First-principles data

Within vdW-DF3-opt1, Na3LiS4 in C222 (remark: doubtful) is found to have a hole mass (harmonic mean over directions) of 1.046 m_e.
monoclinic BaMnAs2O8 in C2/m was studied in r2SCAN+rVV10 (remark: not the ground state; doubtful), where its electron effective mass equals 1.54 m_e.
Within HSE12s, a (10-10)-oriented rhombohedral YRuCo2Ga4 surface in R-3m (4.7 Å thick) (remark: doubtful) is found to have a work function of 3.78 eV.
Ga3NPSb in P3m1 was studied in DFT (LDA), where its density of states within about 0.2 eV of the Fermi level equals 0.171 states/eV per atom.